Computed values

[PBEsol] orthorhombic NbHfV2O8 in C222 (remark: doubtful: the cell and its end members may not have kept one structure): NbHf3O8–NbV3O8 mixing energy (C222 endmembers as reference) = -0.319 meV/atom